PET-OMat-S (machine-learned potential) predicts that PbWF6 (space group R-3) (remark: doubtful: it relaxed to a cell whose proportions differ from the given one's by over 8%) has a volume of 21 Å³/atom. MACE-MPA-0 (machine-learned potential) gives ordered CdS₀.₂Se₀.₆Te₀.₂ (space group I4mm, No. 107) a volume of 24 Å³/atom. BEEF-vdW gives Ti₂Ni₄ZnAl (space group P3̄m1, No. 164) a volume of 14 Å³/atom. PET-OMAD-S (machine-learned potential) gives TiMo₂Si₃Ge₃ (space group C2, No. 5) a volume of 14 Å³/atom. GGA-PBEsol gives ScVTa₂O₈ (space group P2, No. 3) ((001) biaxial strain, ε = +1.5%) a volume of 11 Å³/atom. GFN1-xTB (tight binding) gives B4N3Sb (space group Amm2) a volume of 10 Å³/atom. SevenNet-0 (machine-learned potential) gives ordered Hf₂.₅Zr₀.₅O (space group C2, No. 5) a volume of 17 Å³/atom. vdW-DF-C09 gives HfIrIn₅ (space group P4/mmm, No. 123) a volume of 22 Å³/atom.